Task: estimate the r²SCAN+rVV10 result for the (10-10) face of β-Si$_3$N$_4$, initially adsorbate-free, following HBr uptake of 4.5 molecules/nm² (1.32 nm² cell) (remark: a rebuilt layer, which a real surface needn't reach; from a provisional projection).
Answer: average ICOHP of the Br-Si bonds for added Br coordinated to 1 Si -6.32 eV and mean Br-Si bond order (ICOBI) for added Br bonded to 1 Si 0.85

Q: What does r²SCAN+rVV10 give for the (11-20) face of 4H-SiC, initially bare, after adsorbing 3.7 HBr per square nanometre (1.07 nm² cell) (remark: from a provisional projection)?
A: The average ICOHP of the Br-Si bonds for added Br coordinated to 1 Si is -6.37 eV and the mean Br-Si bond order (ICOBI) for added Br bonded to 1 Si is 0.86.